At the MACE-MPA-0 (machine-learned potential) level, WNi2 in Cmcm, #63 shows an atomic volume of 12.5 Å³ per atom.
At the PBEsol+D3(BJ) level, Al4CN2Se in I-42m, #121 shows an atomic volume of 12.9 Å³ per atom.